First-principles data

* wolframite-type nickel molybdate [P2/c], Li-on-Ni substitution, dopant: Li, 25%: LDA (remark: not the ground state) net spin moment of the cell 5 μB, largest spin moment on one atom 1.212 μB
* Cr3GaTiSe8 [R3m], neutral Se interstitial, 26-atom host supercell: r2SCAN net spin moment of the cell 17.98 μB, largest spin moment on one atom 3.015 μB
* Al2Se2Te [I41md], As-on-Se substitution, site fraction 1/16: AM05 net spin moment of the cell 0.999 μB, largest spin moment on one atom 0.272 μB
* Mg6SiO8 [Fm-3m], neutral Mg vacancy, 60-atom host supercell: LDA net spin moment of the cell 1.995 μB, largest spin moment on one atom 0.188 μB
* RbNiC2N2Cl [I4/mmm], neutral Cl antisite on the N site, 28-atom host supercell: PBEsol+U net spin moment of the cell 4 μB, largest spin moment on one atom 1.770 μB
* BaCu3O4 [Cmmm], Rb-on-Ba substitution, site fraction 1/4: EV93 net spin moment of the cell 2.996 μB, largest spin moment on one atom 0.398 μB
* wurtzite-stannite Cu2CdSiS4, Bi-on-Cd substitution, site fraction 1/4: PBEsol net spin moment of the cell 1 μB, largest spin moment on one atom 0.267 μB
* LiInP2O7 (lithium indium diphosphate) [P21], Zn-on-In substitution, site fraction 1/4: r2SCAN net spin moment of the cell 1 μB, largest spin moment on one atom 0.166 μB
* Nb2VO6 [P42/mnm], In-on-vanadium substitution, site fraction 1/4: HSE03 (remark: not the ground state) net spin moment of the cell 9.987 μB, largest spin moment on one atom 2.186 μB
* zinc silicate-II, Pd-on-Zn substitution, site fraction 1/12: TASK net spin moment of the cell 1.996 μB, largest spin moment on one atom 1.437 μB
* Sc2S3 (scandium(III) sulfide) [Fddd], Na-on-Sc substitution (site 1 of 2), site fraction 1/16: PBEsol (remark: doubtful) net spin moment of the cell 0.358 μB, largest spin moment on one atom 0.061 μB
* Fr2AgInCl6 [Fm-3m], neutral Fr vacancy, 40-atom host supercell: r2SCAN (remark: doubtful) net spin moment of the cell 1 μB
* Zn3Mo2O9 [P21/m], Sc-on-Mo substitution (site 2 of 2), site fraction 1/4: PBEsol net spin moment of the cell 3 μB, largest spin moment on one atom 0.550 μB
* MgCd5S5Se [P3m1], Sb-on-Se substitution, site fraction 1/4: r2SCAN (remark: doubtful: the moment doesn't fit the electron count, so bands are partly filled on this k-mesh) net spin moment of the cell 0.778 μB, largest spin moment on one atom 0.255 μB
* Ba2NbIrO6 [Fm-3m], K-on-Ba substitution, site fraction 1/8: PBEsol (remark: doubtful) net spin moment of the cell 0.307 μB, largest spin moment on one atom 0.048 μB
* ordered In0.4Al0.6P [C2], Ge-on-In substitution, site fraction 1/6: PBEsol (remark: doubtful: the moment doesn't fit the electron count, so bands are partly filled on this k-mesh) net spin moment of the cell 0.791 μB, largest spin moment on one atom 0.105 μB
* CaI2 [R-3m], S substituting for I, 1 in 24: BEEF-vdW net spin moment of the cell 1.002 μB
* ReO3-type tungsten trioxide, Sn-on-W substitution, site fraction 1/8: mBJ net spin moment of the cell 2 μB, largest spin moment on one atom 0.189 μB
* MnAuO3 [P21/m], neutral H at an interstitial site, 30-atom host supercell: vdW-DF-cx (remark: not the ground state; doubtful: the moment doesn't fit the electron count, so bands are partly filled on this k-mesh) net spin moment of the cell 23.69 μB, largest spin moment on one atom 3.736 μB
* ordered Sc0.5Al0.5N [P2/m], Cd-on-Al substitution (site 2 of 2), site fraction 1/6: r2SCAN (remark: doubtful: the moment doesn't fit the electron count, so bands are partly filled on this k-mesh) net spin moment of the cell 0.659 μB, largest spin moment on one atom 0.113 μB
* monoclinic lanthanum tantalate, Sc-on-Ta substitution, site fraction 1/4: LDA net spin moment of the cell 2 μB, largest spin moment on one atom 0.461 μB
* MgO (magnesium oxide) [P3m1], N-on-O substitution (site 4 of 6), site fraction 1/24: PBEsol net spin moment of the cell 1 μB, largest spin moment on one atom 0.650 μB
* alpha-As2Te3 [C2/m], V substituting for Te (site 3 of 3), 1 in 18: SCAN+rVV10 (remark: doubtful: the moment doesn't fit the electron count, so bands are partly filled on this k-mesh) net spin moment of the cell 1.454 μB, largest spin moment on one atom 2.329 μB
* CsAcSSe [R3m], neutral Cu at an interstitial site, 28-atom host supercell: TASK (remark: doubtful) net spin moment of the cell 0.249 μB, largest spin moment on one atom 0.013 μB
* Ca3Bi2Sb [P63/mcm], Ti-on-Ca substitution, dopant: Ti, 16.7%: PBEsol (remark: doubtful) net spin moment of the cell 0.499 μB, largest spin moment on one atom 0.383 μB
* Zr2TiGeO8 [P1], neutral Zr vacancy (site 1 of 2), 36-atom host supercell: PBEsol net spin moment of the cell 4 μB, largest spin moment on one atom 0.955 μB
* wolframite-type scandium niobate, Mo-on-Sc substitution, site fraction 1/4: r2SCAN net spin moment of the cell 3 μB, largest spin moment on one atom 1.834 μB
* ordered GaP0.75Sb0.25 [R3m], neutral Ga antisite on the P site (site 2 of 3), 32-atom host supercell: r2SCAN (remark: doubtful) net spin moment of the cell 0.259 μB, largest spin moment on one atom 0.059 μB
* CsClF2 [R-3m], neutral F vacancy, 32-atom host supercell: r²SCAN+D4 net spin moment of the cell 1 μB, largest spin moment on one atom 0.467 μB
* chalcopyrite AgGaS2 [I-42d], W substituting for Ga, 1 in 10: LDA net spin moment of the cell 1 μB, largest spin moment on one atom 0.618 μB
* Ga2Te5 (digallium pentatelluride) [I4/m], Ti-on-Te substitution (4-fold site), site fraction 1/40: PBEsol net spin moment of the cell 2 μB, largest spin moment on one atom 1.516 μB
* K3H2GeNO3 [P-1], neutral H vacancy (site 2 of 2), 40-atom host supercell: BEEF-vdW net spin moment of the cell 1.001 μB, largest spin moment on one atom 0.546 μB